- Mg2Pd4Sn3 in No. 12: r²SCAN EFG Vzz (Mg) 1.17 ×10²¹ V/m², asymmetry parameter of the electric field gradient at Mg 0.03, absolute value of eQV_zz/h at the magnesium nucleus 5.65 MHz, frequency of the uppermost Mg NQR line 1.70 MHz
- KTlRuO4 in P-1: r2SCAN+rVV10 EFG Vzz (Ru) -11.0 ×10²¹ V/m², asymmetry parameter of the electric field gradient at Ru 0.32, absolute value of eQV_zz/h at the ruthenium nucleus 123 MHz, frequency of the uppermost Ru NQR line 36.1 MHz
- AgPtSbS3 in No. 19: r²SCAN EFG Vzz (Ag) -5.54 ×10²¹ V/m², asymmetry parameter of the electric field gradient at Ag 0.79, EFG Vzz (Sb) -27.6 ×10²¹ V/m², asymmetry parameter of the electric field gradient at Sb 0.52, absolute value of eQV_zz/h at the antimony nucleus 363 MHz, frequency of the uppermost Sb NQR line 104 MHz
- Ti3Mn2Ge3 in P63/mcm: r²SCAN EFG Vzz (Ti) -2.28 ×10²¹ V/m², asymmetry parameter of the electric field gradient at Ti 0.06, absolute value of eQV_zz/h at the titanium nucleus 13.6 MHz, frequency of the uppermost Ti NQR line 2.92 MHz, EFG Vzz (Mn) -3.02 ×10²¹ V/m², asymmetry parameter of the electric field gradient at Mn 0.00
- CrNb2Se4 in No. 12: r²SCAN EFG Vzz (Cr) -4.28 ×10²¹ V/m², asymmetry parameter of the electric field gradient at Cr 0.39, absolute value of eQV_zz/h at the chromium nucleus 15.5 MHz, frequency of the uppermost Cr NQR line 7.96 MHz, EFG Vzz (Nb) -2.66 ×10²¹ V/m², asymmetry parameter of the electric field gradient at Nb 0.12
- Ti6TaRh5 in Immm: r²SCAN EFG Vzz (Ta) -2.93 ×10²¹ V/m², asymmetry parameter of the electric field gradient at Ta 0.18, absolute value of eQV_zz/h at the tantalum nucleus 225 MHz, frequency of the uppermost Ta NQR line 48.0 MHz
- Sc3HfZn2 in No. 123: r²SCAN EFG Vzz (Hf) 3.83 ×10²¹ V/m², asymmetry parameter of the electric field gradient at Hf 0.00, absolute value of eQV_zz/h at the hafnium nucleus 312 MHz, frequency of the uppermost Hf NQR line 66.9 MHz, EFG Vzz (Zn) -0.93 ×10²¹ V/m², asymmetry parameter of the electric field gradient at Zn 0.00
- SrPt2CuGa in I-4m2: r²SCAN EFG Vzz (Sr) 5.33 ×10²¹ V/m², asymmetry parameter of the electric field gradient at Sr 0.00, absolute value of eQV_zz/h at the strontium nucleus 39.3 MHz, frequency of the uppermost Sr NQR line 6.55 MHz, EFG Vzz (Cu) -0.76 ×10²¹ V/m², asymmetry parameter of the electric field gradient at Cu 0.00
- SrCuAlTe3 in No. 11: r2SCAN+rVV10 EFG Vzz (Sr) 1.96 ×10²¹ V/m², asymmetry parameter of the electric field gradient at Sr 0.37, absolute value of eQV_zz/h at the strontium nucleus 14.4 MHz, frequency of the uppermost Sr NQR line 2.38 MHz, EFG Vzz (Cu) -1.66 ×10²¹ V/m², asymmetry parameter of the electric field gradient at Cu 0.59
- Sr2SbO2Te2 in C2/m: r2SCAN+rVV10 EFG Vzz (Te) -36.7 ×10²¹ V/m², asymmetry parameter of the electric field gradient at Te 0.45
- FeNi2Rh in No. 139: r²SCAN EFG Vzz (Rh) -2.68 ×10²¹ V/m², asymmetry parameter of the electric field gradient at Rh 0.00
- ZrCu4Ag in No. 216: r²SCAN EFG Vzz (Zr) 0.00 ×10²¹ V/m², EFG Vzz (Cu) -5.29 ×10²¹ V/m², asymmetry parameter of the electric field gradient at Cu 0.00, absolute value of eQV_zz/h at the copper nucleus 28.2 MHz, frequency of the uppermost Cu NQR line 14.1 MHz, EFG Vzz (Ag) 0.00 ×10²¹ V/m²
- La2O2Se (lanthanum oxyselenide) in No. 194: r²SCAN EFG Vzz (La) -2.06 ×10²¹ V/m², asymmetry parameter of the electric field gradient at La 0.00, absolute value of eQV_zz/h at the lanthanum nucleus 10.3 MHz, frequency of the uppermost La NQR line 2.20 MHz, EFG Vzz (O) -1.24 ×10²¹ V/m², asymmetry parameter of the electric field gradient at O 0.00
- ordered Sr4As2.5P0.5 in No. 82: r2SCAN+rVV10 EFG Vzz (P) 1.87 ×10²¹ V/m², asymmetry parameter of the electric field gradient at P 0.00
- Ag2MgSnTe4 in No. 82: r2SCAN+rVV10 EFG Vzz (Te) 44.2 ×10²¹ V/m², asymmetry parameter of the electric field gradient at Te 0.08
- boyleite (ZnSO4·4H2O): r2SCAN+rVV10 EFG Vzz (Zn) -1.06 ×10²¹ V/m², asymmetry parameter of the electric field gradient at Zn 0.89, absolute value of eQV_zz/h at the zinc nucleus 3.12 MHz, frequency of the uppermost Zn NQR line 0.841 MHz, EFG Vzz (S) -1.07 ×10²¹ V/m², asymmetry parameter of the electric field gradient at S 0.71
- CaLaPdGe2 in No. 12: r²SCAN EFG Vzz (Ca) -1.08 ×10²¹ V/m², asymmetry parameter of the electric field gradient at Ca 0.17, absolute value of eQV_zz/h at the calcium nucleus 1.07 MHz, frequency of the uppermost Ca NQR line 0.228 MHz, EFG Vzz (La) -5.08 ×10²¹ V/m², asymmetry parameter of the electric field gradient at La 0.75
- Cr2RhPt in I-4m2: r²SCAN EFG Vzz (Rh) -4.55 ×10²¹ V/m², asymmetry parameter of the electric field gradient at Rh 0.36
- Sc2RuIn in No. 123: r²SCAN EFG Vzz (Sc) 1.02 ×10²¹ V/m², asymmetry parameter of the electric field gradient at Sc 0.00, absolute value of eQV_zz/h at the scandium nucleus 5.44 MHz, frequency of the uppermost Sc NQR line 1.17 MHz, EFG Vzz (Ru) 6.14 ×10²¹ V/m², asymmetry parameter of the electric field gradient at Ru 0.00
- TlH2F3 in No. 15: r²SCAN EFG Vzz (Tl) 6.30 ×10²¹ V/m², asymmetry parameter of the electric field gradient at Tl 0.15, EFG Vzz (H) 1.72 ×10²¹ V/m², asymmetry parameter of the electric field gradient at H 0.05, absolute value of eQV_zz/h at the hydrogen nucleus 0.119 MHz, frequency of the uppermost H NQR line 0.091 MHz
- AlSnSbO6 in No. 163: r²SCAN EFG Vzz (Al) 0.38 ×10²¹ V/m², asymmetry parameter of the electric field gradient at Al 0.00, absolute value of eQV_zz/h at the aluminum nucleus 1.34 MHz, frequency of the uppermost Al NQR line 0.402 MHz, EFG Vzz (Sn) -1.01 ×10²¹ V/m², asymmetry parameter of the electric field gradient at Sn 0.00
- MgNpS3 in No. 11: r²SCAN EFG Vzz (Mg) -0.63 ×10²¹ V/m², asymmetry parameter of the electric field gradient at Mg 0.18, absolute value of eQV_zz/h at the magnesium nucleus 3.05 MHz, frequency of the uppermost Mg NQR line 0.908 MHz
- TlSnVCl6 in No. 149: r2SCAN+U+rVV10 EFG Vzz (Tl) -1.94 ×10²¹ V/m², asymmetry parameter of the electric field gradient at Tl 0.00, EFG Vzz (Sn) 3.57 ×10²¹ V/m², asymmetry parameter of the electric field gradient at Sn 0.00, EFG Vzz (V) 6.85 ×10²¹ V/m², asymmetry parameter of the electric field gradient at V 0.00
- C22H16O in No. 2: r2SCAN+rVV10 EFG Vzz (O) -17.1 ×10²¹ V/m², asymmetry parameter of the electric field gradient at O 0.14, absolute value of eQV_zz/h at the oxygen nucleus 10.6 MHz, frequency of the uppermost O NQR line 3.15 MHz